Computed values

WF6 adsorbed on a full inhibitor layer of acetic acid (bound by AcOH + OH* → C2H3O2* + H2O; 3.4 per nm²) on non-crystalline SiO2 with 4.1 surface OH groups per square nanometer (1.45 nm² supercell, gas pressure 10 Pa) was studied in transition-state theory on r²SCAN+rVV10 (remark: not checked against measurements; one patch of a glass that a learned potential made; the slab has a lower form; with estimated vibrations), where its common logarithm of the fraction of sites occupied by the intact molecule at equilibrium at 400 °C, disregarding reactions equals -9.1.